First-principles data

ωB97M-V with measured sublimation enthalpies run on reaction Ir(EtCp)(cod)(g) + 9/2 H2(g) → Ir(s) + 15/2 C2H4(g), cod: 1,5-cyclooctadiene (remark: this method missed its lab check) finished: reaction enthalpy at 298 K = 2.42 eV
CCSD(T) with measured sublimation enthalpies run on the reaction Rh(acac)(CO)2(g) + 27/2 O3(g) → Rh(s) + 7 CO2(g) + 27/2 O2(g) + 7/2 H2O(g), acac: acetylacetonate finished: reaction enthalpy at 298 K = -50.80 eV
ωB97M-V with measured sublimation enthalpies run on the reaction MoH2Cp2(g) + 10 NH3(g) → Mo(s) + 10 HCN(g) + 16 H2(g) (remark: this method missed its lab check) finished: reaction enthalpy at 298 K = 16.64 eV
ωB97M(2) with measured sublimation enthalpies and rev-vdW-DF2's formation energy of the solid run on reaction CoH(PF3)4(g) + SiH4(g) → CoSi(s) + 4 PF3(g) + 5/2 H2(g) (remark: the same calculation in ωB97M-V missed its lab check) finished: reaction enthalpy at 298 K = 2.68 eV
ωB97M-V with measured sublimation enthalpies run on reaction 1/2 [RuCl4]2(g) → Ru(s) + 2 Cl2(g) (remark: this method missed its lab check) finished: reaction enthalpy at 298 K = 1.31 eV
ωB97M-V with measured sublimation enthalpies and rev-vdW-DF2's formation energy of the solid run on the reaction MoH2Cp2(g) + 2 SiH2I2(g) → MoSi2(s) + CpH(g) + 5/2 C2H2(g) + 5/2 H2(g) + 4 I(g) (remark: this method missed its lab check) finished: reaction enthalpy at 298 K = 9.38 eV
ωB97M(2) with measured sublimation enthalpies run on reaction Al(CH3CH(CH2)CH3)3(g) + 1/2 [NiCl2]2(g) → Ni(s) + Al(CH3CH(CH2)CH3)Cl2(g) + 2 CH3C(CH2)CH3(g) + H2(g) (remark: the same calculation in ωB97M-V missed its lab check) finished: reaction enthalpy at 298 K = -1.27 eV